Computed values

α-cristobalite SiO2(101) surface with 4.9 single silanol groups per nm², surface O atom (bonded to H and Si, and to Ga of the adsorbate; donating an H bond to O; 0.1 Å below the adsorbate-free surface's top heavy atom) beside intact adsorbed GaCl3, coverage = 0.61/nm2 / HSE06 ΔSCF on r²SCAN+rVV10 geometries (remark: its lab check passed, but had no case like this) / oxygen 1s ionisation energy referred to the adsorbate-free surface's vacuum level after calibration against a single measured line: 539.66 eV / O 1s CLS relative to the substrate component: 1.71 eV